r²SCAN gives W at an interstitial site (Wᵢ) in ordered In₀.₂₅Al₀.₇₅As (P-43m) (ordered alloy) a distance from the W atom to its nearest neighbour, Al (charge +3) of 2.69 Å, a distance from the W atom to its nearest neighbour, Al (charge +2) of 2.59 Å, a distance from the W atom to its nearest neighbour, Al (charge +1) of 2.57 Å and a distance from the W atom to its nearest neighbour, Al (charge 0) of 2.56 Å.